| crystal | system | theory | result |
|---|---|---|---|
| second transition state in the aqueous oxidation of the Si-Sb bond of SiH2(OH)-SbH2 (a cluster model of antimony-doped silicon) by peracetic acid | 3 further explicit waters, etchant at 1 mol/L, multistep oxidation; at this point: Sb-O forms, Si-Sb breaks, O-O breaks and 2 H transfers | B3LYP-D4/C-PCM | silicon–antimony separation along the bond to the leaving group 2.708 Å; magnitude of the unstable-mode frequency 394 cm^-1 |
| the second intermediate in the aqueous oxidation of the Si-Sb bond of SiH2(OH)-SbH2 (a cluster model of antimony-doped silicon) by H2O2 with NH3 | 3 further explicit waters, etchant at 1 mol/L, its parts already together, multistep oxidation; at this point: with the bond broken and a new group on the center | B3LYP-D4/C-PCM | silicon–antimony separation along the bond to the leaving group 4.213 Å |